Simulation summary

formula & case & theory & remark & result \\
\hline
non-crystalline InGaZnO$_4$ & Zn atom (with a share of the trapped electrons; neighbours O at 2.08, 2.08, 2.08 and 2.30 Å; nearest metal Zn at 2.53 Å; 1.79 Å from the defect) at an O vacancy with one H 3.5 Å away (charge -1; as H on metal; the missing O was bonded to 3 In and 1 Zn; the metals nearest to the vacant site are Zn at 1.5 Å, Zn at 1.7 Å, Zn at 1.8 Å, Zn at 2.4 Å and Zn at 3.2 Å) & LAK on r2SCAN geometries & such values missed their lab check; a learned potential made the glass; metals trap two of the electrons, and in HSE06 such forms are almost never as stable as charge +1; includes a lasting rearrangement of the glass & ⁶⁷Zn quadrupole coupling C_Q (eQV_zz/h) 14.3 MHz; quadrupolar asymmetry parameter η$_Q$ 0.22 \\
amorphous In-Zn mixed oxide with a molar In-to-Zn ratio of 1:5 & Zn atom (bonded to 4 O at 1.93 to 2.08 Å), defect-free, melt-quenched sample 4 & r2SCAN with semicore states & such values missed their lab check; a learned potential made the glass; the sign means little, as η is near 1 & ⁶⁷Zn quadrupole coupling C_Q (eQV_zz/h) 24.7 MHz \\
amorphous oxide with a metal composition of In:Ga:Zn = 1:1:2 & Zn atom (neighbours O at 1.96, 2.00 and 2.01 Å; H at 1.60 Å; nearest metal Zn at 2.73 Å; 1.6 Å from the defect) at an O vacancy holding one H (charge -1; as H on metal; the missing O was bonded to 1 Ga and 2 Zn; nearest metals Zn at 1.6 Å, Ga at 1.7 Å, Zn at 2.1 Å, Zn at 3.2 Å and Ga at 3.3 Å) & LAK on r2SCAN geometries & such values missed their lab check; a learned potential made the glass; it may ionize in a larger cell; metals trap two of the electrons, and in HSE06 such forms are almost never as stable as charge +1 & ⁶⁷Zn quadrupole coupling C_Q (eQV_zz/h) -19.8 MHz; quadrupolar asymmetry parameter η$_Q$ 0.65 \\
amorphous oxide with a metal composition of In:Ga:Zn = 1:3:6 & Zn atom (bonded to 4 O; to 5 O without the defect; 2.58 Å from the defect) at an O vacancy holding one H (charge +1; as H on metal; the missing O was bonded to 1 Ga and 3 Zn; nearest metals Ga at 1.7 Å, Zn at 2.0 Å, Zn at 2.1 Å, Zn at 2.6 Å and Zn at 3.4 Å) & LAK on r2SCAN geometries & such values missed their lab check; a learned potential made the glass & ⁶⁷Zn quadrupole coupling C_Q (eQV_zz/h) 13.9 MHz \\
amorphous In-Zn oxide (In:Zn = 1:1) & Zn atom (bonded to 4 O; 3.62 Å from the defect) at an O vacancy holding two H (charge +2; as one H on metal and a hydroxyl; the missing O was bonded to 3 In and 1 Zn; nearest metals Zn at 1.8 Å, In at 2.2 Å, In at 2.3 Å, In at 2.8 Å and In at 3.0 Å) & r²SCAN & such values missed their lab check; a learned potential made the glass & ⁶⁷Zn quadrupole coupling C_Q (eQV_zz/h) 38.4 MHz; quadrupolar asymmetry parameter η$_Q$ 0.62 \\
amorphous In-Zn mixed oxide with a molar In-to-Zn ratio of 2:1 & Zn atom (bonded to 4 O at 1.91 to 2.14 Å), defect-free, melt-quenched sample 8 & LAK on r2SCAN geometries & such values missed their lab check; a learned potential made the glass & ⁶⁷Zn quadrupole coupling C_Q (eQV_zz/h) 23.3 MHz \\
amorphous Ga-Zn oxide (Ga:Zn = 1:5) & Zn atom (bonded to 4 O; 3.20 Å from the defect) at interstitial H (charge -1; as H on metal; nearest metals Zn at 1.7 Å, Zn at 1.8 Å, Zn at 2.9 Å, Zn at 3.0 Å and Ga at 3.1 Å) & r²SCAN & such values missed their lab check; a learned potential made the glass; usually not the lowest form at this charge & ⁶⁷Zn quadrupole coupling C_Q (eQV_zz/h) -27.2 MHz; quadrupolar asymmetry parameter η$_Q$ 0.72 \\
amorphous Ga-Zn oxide (Ga:Zn = 1:2) & Zn atom (bonded to 4 O; 2.62 Å from the defect) at an O vacancy holding two H (charge +2; as one H on metal and a hydroxyl; the missing O was bonded to 1 Ga and 3 Zn; nearest metals Ga at 1.7 Å, Zn at 2.1 Å, Zn at 2.3 Å, Zn at 2.9 Å and Ga at 3.4 Å) & r²SCAN & such values missed their lab check; a learned potential made the glass & ⁶⁷Zn quadrupole coupling C_Q (eQV_zz/h) 24.9 MHz; quadrupolar asymmetry parameter η$_Q$ 0.86 \\
amorphous In-Ga-Zn oxide (In:Ga:Zn = 2:1:3) & Zn atom (bonded to 4 O; to 5 O without the defect; 3.71 Å from the defect) at an O vacancy with one H 3.7 Å away (charge +1; as H on metal; the missing O was bonded to 3 In and 2 Zn; the metals nearest to the vacant site are Zn at 2.2 Å, In at 2.2 Å, In at 2.3 Å, In at 2.5 Å and Zn at 2.5 Å) & HSE06 on r2SCAN geometries & such values missed their lab check; a learned potential made the glass; the sign means little, as η is near 1 & ⁶⁷Zn quadrupole coupling C_Q (eQV_zz/h) -36.1 MHz \\
amorphous In-Zn mixed oxide with a molar In-to-Zn ratio of 1:3 & Zn atom (bonded to 4 O at 1.87 to 2.10 Å), defect-free, melt-quenched sample 6 & r2SCAN with semicore states & such values missed their lab check; a learned potential made the glass & ⁶⁷Zn quadrupole coupling C_Q (eQV_zz/h) 31.0 MHz \\
amorphous Ga-Zn mixed oxide with a molar Ga-to-Zn ratio of 2:1 & Zn atom (bonded to 4 O; 3.74 Å from the defect) at interstitial H (charge +1; as a hydroxyl; nearest metals Ga at 2.4 Å, Zn at 2.5 Å, Ga at 2.6 Å, Ga at 3.0 Å and Ga at 3.1 Å) & r²SCAN & such values missed their lab check; a learned potential made the glass; the sign means little, as η is near 1 & ⁶⁷Zn quadrupole coupling C_Q (eQV_zz/h) 10.8 MHz; quadrupolar asymmetry parameter η$_Q$ 0.94 \\
amorphous In-Zn mixed oxide with a molar In-to-Zn ratio of 1:2 & Zn atom (bonded to 4 O; 3.92 Å from the defect) at an O vacancy (charge +2; the missing O was bonded to 4 Zn; nearest metals Zn at 2.0 Å, Zn at 2.1 Å, Zn at 2.3 Å, Zn at 2.5 Å and Zn at 3.5 Å) & HSE06 on r2SCAN geometries & such values missed their lab check; a learned potential made the glass; includes a lasting rearrangement of the glass & ⁶⁷Zn quadrupole coupling C_Q (eQV_zz/h) 19.5 MHz \\
amorphous oxide with a metal composition of In:Ga:Zn = 2:3:1 & Zn atom (bonded to 4 O; 2.67 Å from the defect) at interstitial H (charge +1; as a hydroxyl; nearest metals Ga at 2.5 Å, In at 2.6 Å, Zn at 2.7 Å, In at 2.8 Å and Ga at 2.8 Å) & HSE06 on r2SCAN geometries & such values missed their lab check; a learned potential made the glass & ⁶⁷Zn quadrupole coupling C_Q (eQV_zz/h) 45.2 MHz \\
amorphous Ga-Zn mixed oxide with a molar Ga-to-Zn ratio of 1:1 & Zn atom (bonded to 4 O; 3.39 Å from the defect) at interstitial H (charge +1; as a hydroxyl; nearest metals Ga at 2.4 Å, Ga at 2.5 Å, Ga at 2.6 Å, Zn at 2.9 Å and Zn at 3.1 Å) & HSE06 on r2SCAN geometries & such values missed their lab check; a learned potential made the glass; includes a lasting rearrangement of the glass & ⁶⁷Zn quadrupole coupling C_Q (eQV_zz/h) -23.9 MHz \\
amorphous oxide with a metal composition of In:Ga:Zn = 1:1:4 & Zn atom (bonded to 4 O; 3.69 Å from the defect) at an O vacancy with one H 2.9 Å away (charge -1; as H on metal; the missing O was bonded to 4 Zn; the metals nearest to the vacant site are Zn at 1.1 Å, Zn at 1.6 Å, Zn at 2.2 Å, Zn at 3.2 Å and Zn at 3.3 Å) & HSE06 on r2SCAN geometries & such values missed their lab check; a learned potential made the glass; metals trap two of the electrons, and in HSE06 such forms are almost never as stable as charge +1; includes a lasting rearrangement of the glass & ⁶⁷Zn quadrupole coupling C_Q (eQV_zz/h) -24.5 MHz \\
amorphous oxide with a metal composition of In:Ga:Zn = 3:1:1 & Zn atom (bonded to 4 O; 3.77 Å from the defect) at an O vacancy holding one H (charge +1; as H on metal; the missing O was bonded to 2 In and 1 Ga; nearest metals Ga at 1.8 Å, In at 2.1 Å, In at 2.6 Å, In at 3.2 Å and In at 3.7 Å) & HSE06 on r2SCAN geometries & such values missed their lab check; a learned potential made the glass & ⁶⁷Zn quadrupole coupling C_Q (eQV_zz/h) 32.7 MHz \\